Computed values

gaseous HfBr2
functional: PBE0-D3(BJ)
molecular dipole moment: 0.01 D
HOMO energy level: -6.15 eV
theoretical HOMO/LUMO gap, ΔEH-L: 3.50 eV
zero-point energy (ZPE): 3.0 kJ/mol
absolute entropy at 298 K (standard state): 322 J/(mol K)
harmonic vibrational frequency of the most intense IR band: 273 1/cm

dissociation of adsorbed SiCl2CH3 into adsorbed CH3 and SiCl2 on Si-terminated ZrSi2(021) (lattice parameters c < a < b)
functional: r²SCAN+rVV10//rev-vdW-DF2
remark: the same calculation in rev-vdW-DF2 missed its lab check
forward barrier Ea,fwd, referenced to the adsorbed reactant: 1.71 eV